First-principles data

MACE-MPA-0 (machine-learned potential) predicts that Sr2CdO3 (#139) has a formation energy of -2.28 eV/atom.
vdW-DF3-opt1 predicts that La3N2 (R-3m) has a formation energy of -1.26 eV/atom.